First-principles data

normal Si–Si bond carrying 2 additional Cl atoms close to the interface of Si(001) with nitrided SiO₂, 1.2 Å into the Si from interface 1; TASK (remark: one site in one model; one charge is only metastable; the defect moves or rebonds away from this site; the same calculation in HSE06 missed its lab check); transition level above valence band of Si (+1/0): -0.71 eV; transition level above valence band of Si (0/-1): 1.05 eV
interstitial Si near the interface of HfO2/SiO2 on Si(001), 1.7 Å into the amorphous SiO2 from interface 2, the first interface of SiO2 with HfO2, bonded to 2 O at charge +2, bonded to 3 O + 1 Si at charge 0; HSE06 hybrid DFT (remark: one site in one model; one charge is only metastable; includes a wider rearrangement of the stack; the defect moves or rebonds away from this site; not converged with the cell's size; this method missed its lab check); transition level above valence band of Si (+1/0): 1.45 eV; transition level below conduction band of Si (+1/0): -0.32 eV; transition level above valence band of amorphous SiO2 (+1/0): 5.07 eV; transition level below conduction band of amorphous SiO2 (+1/0): 2.40 eV; transition level above valence band of amorphous HfO2 (+1/0): 4.64 eV; transition level below conduction band of amorphous HfO2 (+1/0): 0.91 eV
nitrogen vacancy near the Si₃N₄/Si(111) interface, 2.4 Å into the amorphous Si3N4 from interface 1, at a site bonded to 3 Si; HISS (remark: one site in one model; one charge is only metastable; the defect moves or rebonds away from this site; the same calculation in HSE06 missed its lab check); transition level above valence band of Si (+1/-1): 1.43 eV; transition level above valence band of Si (0/-1): -0.03 eV
interstitial carbon near the interface between Si₄O₅N₂ and Si(001), 0.7 Å into the Si from interface 2, bonded to 1 H + 3 Si at charge +2, bonded to 3 Si at charge -2; HISS (remark: one site in one model; one charge is only metastable; includes a wider rearrangement of the stack; its rebonding leaves an atom further out short of a bond; the same calculation in HSE06 missed its lab check); transition level above valence band of Si (0/-1): 1.54 eV
near-interfacial V_O (H added) in HfO₂/Si(001), 6.5 Å into the amorphous HfO2 from interface 1, the upper (001) face of Si against HfO2; HSE06 hybrid DFT (remark: one site in one model; a metastable level; the passivant doesn't stay bonded at the defect; an unsure charge correction; its depth differs with its charge; this method missed its lab check); transition level above valence band of Si (+3/+2): 0.78 eV
interstitial H near the interface of Si2N2O on Si(001), 2.7 Å into the Si from interface 1, bonded to 1 N at charge +1, bonded to 1 Si at charge -1; HSE06 hybrid DFT (remark: one site in one model; its depth differs with its charge; this method missed its lab check); transition level above valence band of Si (+1/-1): 0.99 eV; transition level below conduction band of Si (+1/-1): 0.14 eV; transition level above valence band of amorphous Si2N2O (+1/-1): 2.48 eV; transition level below conduction band of amorphous Si2N2O (+1/-1): 2.52 eV
a Si vacancy near the interface of Hf0.5Zr0.5O2/SiO2 on Si(001), 7.2 Å into the Si from interface 1, the upper (001) face of Si against SiO2, at a site bonded to 4 Si; HISS (remark: one site in one model; a nearby site is lower; a lower state of another sort isn't counted; the defect moves or rebonds away from this site; the same calculation in HSE06 missed its lab check); transition level above valence band of Si (0/-1): 0.69 eV